{"compound": "gaseous HfCl3(OSiH3)⁻", "system": "doublet, anion of: trichloro(siloxo)hafnium", "method": "ωB97X-D3(BJ)", "Hirshfeld spin population on the siloxo ligand": 0.04}